First-principles data

| Compound | Symmetry | Case | Functional | Remark | Result |
|---|---|---|---|---|---|
| Mg4Rh2PtAu | #166 | - | PBEsol | - | formation energy per atom -0.60 eV per atom |
| CrNiCo4Al2 | R-3m | - | HSE12 | - | mean density of states in a window of roughly ±0.2 eV centred on E_F 0.286 states/eV per atom; spin polarization near the Fermi level -9.96 %; largest on-site spin moment 2.499 Bohr magnetons |
| Ba2TiSnO6 | P4/mmm | - | rigid-ion Morse (force field) | - | elastic stiffness constant C44 111.9 GPa; ν_H 0.257; longitudinal wave velocity of the polycrystalline aggregate 6.493 km/s; transverse wave speed c_T in a polycrystalline solid 3.714 km/s; Debye temperature (elastic) 516.7 K |
| FrKAlAgCl6 | #216 | - | PET-MAD-S 1.6 (machine-learned potential) | - | formation energy per atom -1.78 eV per atom |
| CoRh | #129 | - | PBEsol | doubtful | mean density of states in a window of roughly ±0.2 eV centred on E_F 1.341 states/eV per atom |
| Sr2ZnO2Cl2 | C2/m | - | HLE17 | - | conduction-band effective mass 0.52 m_e |
| NaCu2AsSe4 | #111 | - | PET-OMAD-S (machine-learned potential) | without LO-TO splitting | highest Γ-point phonon frequency 217 cm^-1 |
| Pd5Cu3 | #12 | - | v2-sregTM | - | theoretical electronic band gap 0.00 eV |
| Zn5SnSe4Te2 | #25 | - | PBEsol | - | atomic volume 21.5 Å³ per atom |
| In3GaAl2Sb6 | Cm | Cm order with 50% unlike pairs | HSE06 | - | atomic volume 32.0 Å³ per atom |
| C3Si2 | #74 | - | SCAN+rVV10 | - | mean density of states in a window of roughly ±0.2 eV centred on E_F 0.104 states/eV per atom |
| ZnGaSbS | R3m | - | PET-OMat-S (machine-learned potential) | - | Hill shear modulus 28.38 GPa; Young's modulus (Voigt–Reuss–Hill average) 71.36 GPa; elastic stiffness constant C11 89.50 GPa; elastic stiffness constant C12 30.74 GPa; elastic stiffness constant C13 23.32 GPa; elastic stiffness constant C33 107.8 GPa |
| KAgCl3 | #15 | - | PBEsol | - | formation energy per atom -1.05 eV per atom |
| AuC2N3 | Cmcm | - | TASK | doubtful | m_h* (harmonic average over directions) 0.808 m_e |
| La2Rh2PdSn3 | Amm2 | +2% biaxial strain in the (001) plane | PBEsol | - | mean density of states in a window of roughly ±0.2 eV centred on E_F 0.715 states/eV per atom; strain energy 6.098 meV per atom; direction-averaged in-plane stress σ_ip (positive for tension) 1.994 GPa |
| anatase TiO2 | #141 | uniaxial ε_[100] = -1.5%, ε_⊥ = 0 | rigid-ion Morse (force field) | - | strain energy 2.947 meV per atom; stress along the uniaxial loading direction (positive for tension) -5.673 GPa |
| In6P3AsSb2 | #156 | - | LDA | - | theoretical electronic band gap 0.00 eV |
| CaPt2GaPb | #129 | -2.4% isotropic strain within the (001) plane | LDA | - | mean density of states in a window of roughly ±0.2 eV centred on E_F 0.469 states/eV per atom |
| MoAl5 | #155 | - | WC | - | theoretical electronic band gap 0.00 eV |
| YSc4GaN6 | #10 | [100] axis strained uniaxially by +3% | PBEsol | - | theoretical minimum direct band gap 0.215 eV |
| Ta3V4 | #139 | - | r2SCAN | - | lowest zone-center optical phonon frequency (negative if imaginary) 42.93 cm^-1 |
| Ti2MnFeCu2Al2 | P-4m2 | on the lattice of Ti2MnFePt2Al2 | PBEsol | - | mean density of states in a window of roughly ±0.2 eV centred on E_F 0.762 states/eV per atom; spin polarization near the Fermi level -1.12 %; largest on-site spin moment 1.031 Bohr magnetons; MAE (positive for easy axis) 0.000 meV per atom; magnetocrystalline anisotropy constant K (K > 0 for an easy axis) -0.002 MJ/m³; orbital part of the moment on the most strongly magnetic element 0.032 Bohr magnetons |
| Sc2CuAgO4 | C2/m | - | PBEsol | - | theoretical electronic band gap 2.26 eV |
| AlBAs2 | #160 | - | PET-MAD-S 1.6 (machine-learned potential) | - | Hill shear modulus 60.98 GPa; Young's modulus (Voigt–Reuss–Hill average) 149.8 GPa; elastic stiffness constant C11 164.7 GPa; elastic stiffness constant C12 34.08 GPa; elastic stiffness constant C13 54.11 GPa; elastic stiffness constant C33 229.8 GPa |
| Pt4RhCu5 | #12 | - | BEEF-vdW | - | atomic volume 14.1 Å³ per atom |
| Ga3Al5PAs7 | Pm | +1.6% uniaxial strain along [001] | HLE17 | - | m_h* (harmonic average over directions) 0.235 m_e |
| Al5BNP3As2 | #6 | +1% isotropic strain within the (100) plane | CAM-B3LYP | - | theoretical minimum direct band gap 3.608 eV |
| Y4SiSe3 | I4/mmm | - | PBEsol | - | a 5.704 Å; lattice parameter c 11.47 Å; theoretical density 5.521 g/cm^3; mean nearest-neighbour (NN) spacing 2.826 Å |
| Au7Cu2In2 | Immm | - | r2SCAN | - | longest In–neighbour distance in the first coordination sphere 3.194 Å |
| MoSi4C5 | R3m | - | r2SCAN | - | formation energy per atom -0.12 eV per atom |
| Li2Ga2SiS6 | Cc | - | r2SCANh | - | theoretical electronic band gap 3.67 eV |
| MoCu3Se4 | #215 | - | PET-OMat-S (machine-learned potential) | - | longitudinal wave velocity of the polycrystalline aggregate 3.266 km/s; transverse wave speed c_T in a polycrystalline solid 1.935 km/s; Debye temperature (elastic) 227.8 K |